{"compound": "Al3PAs2", "space_group": "P3m1", "system": "(0001) plane strained biaxially by +1%, remaining dimensions unchanged", "method": "PET-MAD-S 1.6 (machine-learned potential)", "energy relative to the unstrained cell [meV/atom]": 2.412, "mean in-plane stress, positive in tension [GPa]": 1.713}
{"compound": "HfSe2 (hafnium(IV) selenide)", "space_group": "P21/c", "method": "DFT (PBEsol)", "mean distance from the Se site to its first shell of neighbours [Å]": 2.710}
{"compound": "CaCo2HfO6", "space_group": "R32", "method": "BLYP", "remark": "doubtful", "hole mass (harmonic mean over directions) [m_e]": 1.980}
{"compound": "BaSrTiRuO6", "space_group": "P4mm", "method": "LAK", "remark": "doubtful", "spin polarisation near the Fermi level [%]": -92.64, "largest spin moment on one atom [μB]": 1.382}